tetragonal In₄PAs₂Sb (P4̄m2, No. 115) by r2SCAN0 → calculated band gap 1.12 eV
Fe5Ir (Amm2), +0.75% shear strain between [100] and [001] by DFT-HSE06 → calculated band gap 0.00 eV
tetragonal Cu₂In₂O₂SSe (P4mm, No. 99), lattice parameters set to Cu₂Bi₂O₂SSe values by r2SCAN+D3(BJ) → calculated band gap 0.00 eV
monoclinic BaGe₂O₃ (C2/c, No. 15), external pressure of 2 GPa by GW (G₀W₀@HSE06) → calculated band gap 2.94 eV
tetragonal CuGa₄AlTe₈ (P4̄2m, No. 111), uniaxial strain ε = +1.5% along [001] by DFT-HSE06 → calculated band gap 1.04 eV
trigonal Fe₂Ga₂Te₅ (P3̄m1, No. 164) by DFT (LDA) (remark: not the ground state) → calculated band gap 0.00 eV
hexagonal Mn₂Ge (P6₃/mmc, No. 194), ferromagnetically ordered by BEEF-vdW → calculated band gap 0.00 eV
monoclinic Ga₆PAs₅ (C2, No. 5), uniaxially strained by +3% along [100], zero transverse strain by DFT-r2SCAN → calculated band gap 0.85 eV
tetragonal Mn₂ZnGa (I4/mmm, No. 139) by DFT-PBEsol → calculated band gap 0.00 eV
monoclinic HfSnSe₂Te₂ (Cm, No. 8) by r2SCAN+rVV10 → calculated band gap 0.00 eV
cubic CaSiSe₃ (Pm3̄m, No. 221) by DFT-HSE06 → calculated band gap 0.00 eV
monoclinic AuRhS₂ (P2/c, No. 13), lattice parameters set to AuCoS₂ values by DFT-r2SCAN → calculated band gap 0.00 eV
C4H4GaI3N2 (P-1), -2.4% biaxial strain in the (010) plane by HSE06+D3(BJ) → calculated band gap 3.26 eV
tetragonal La₃Ni₂N₆ (I4/mmm, No. 139), external pressure of 3 GPa by MS-B86bl → calculated band gap 0.00 eV
triclinic CH₇Al₃O (P1̄, No. 2) by HSE06+D3(BJ) → calculated band gap 3.03 eV
orthorhombic Co₆GaAl₅ (Cmmm, No. 65) by optB88-vdW → calculated band gap 0.00 eV